{"compound": "PbGe3STe2Se", "space_group": "Pm", "method": "PET-OMat-S (machine-learned potential)", "remark": "doubtful: it includes the strain energy of another functional's geometry", "energy of mixing from PbGe3SSe3 and PbGe3STe3 in the Pm structure [meV/atom]": -12.48}